| Crystal | System | Functional | Remark | Result |
|---|---|---|---|---|
| Cl grain boundary diffusion along the Σ9 (221)[1-10] symmetric tilt boundary in fcc Cu | - | r2SCAN meta-GGA | this method missed its lab check | E$_{segr}$ vs the solute in its ground-state site in bulk Cu (<0 = bound) -0.78 eV |
| amorphous ternary oxide containing indium and zinc in a mole ratio of 2 to 1 | O atom (bonded to 3 In and 1 Zn at 2.10 to 2.28 Å), defect-free, melt-quenched sample 5 | HSE06 on r²SCAN geometries | such values missed their lab check; a learned potential made the glass; the sign means little, as η is near 1 | ¹⁷O C_Q -2.15 MHz |
| a shorted capacitor of tetragonal (P4mm) BaTiO3 (001) on SrO-ended SrRuO3(001) and under Pd(001) | 17 cation planes thick, ending in TiO2, cubic perovskite SrRuO3 and fcc Pd strained to fit the film, abrupt single-domain model, polarized away from the top interface | TASK on r²SCAN+rVV10 geometries | not checked against measurements; sensitive to spin; a band edge is near the Fermi level in r2SCAN+rVV10, so carriers may spill into the film | out-of-plane electric field in the film (negative when opposite to the polarization) -1.2 MV/cm |
| SiO$_2$(101) (α-cristobalite, 4.9 single silanols/nm²) | reaction O-Zr(NMe2)(OH)2* + H2O → O-Zr(OH)3* + HNMe2 (co-reactant's ligand exchange; following O-H* + Zr(NMe2)4 → O-Zr(NMe2)3* + HNMe2 and then O-Zr(NMe2)3* + H2O → O-Zr(NMe2)2(OH)* + HNMe2 and then O-Zr(NMe2)2(OH)* + H2O → O-Zr(NMe2)(OH)2* + HNMe2; the grafted Zr is bonded to one O and one OH of the surface), lateral cell size 1.63 nm² | r²SCAN+rVV10 | - | ZPE contribution to E$_a$ (from the adsorbed state) -0.10 eV; change in zero-point energy from the separated reactants to the transition state 0.01 eV; change in zero-point energy upon adsorption, before any reaction 0.11 eV; ΔZPE (separated reactants → separated products) 0.06 eV |